gaseous TiF3(NH3), name: amminetrifluorotitanium
functional: ωB97X-D3(BJ)
maximum Hirshfeld spin population on a single F atom: 0.05
net Hirshfeld spin of the NH3 fragment: 0.03

gaseous IrF2(OH)⁻, doublet, anion of: difluoro(hydroxo)iridium
functional: ωB97X-D3(BJ)
maximum Hirshfeld spin population on a single F atom: 0.07
OH ligand Hirshfeld spin population: -0.01

gaseous SiF3(OEt)⁻, doublet, anion of: ethoxytrifluorosilane
functional: ωB97X-D3(BJ)
remark: the ion is at best metastable
maximum Hirshfeld spin population on a single F atom: 0.11
Hirshfeld spin population on the ethoxy ligand: 0.20

gaseous RuF3(NH2)⁺, doublet, cation of: amidotrifluororuthenium
functional: ωB97X-D3(BJ)
maximum Hirshfeld spin population on a single F atom: 0.10
Hirshfeld Nα − Nβ for the amido ligand: 0.03